crystal; space group; functional; calculated smallest direct gap [eV]
monoclinic CaMnBr₄; C2/m; hybrid DFT (HSE06); 4.66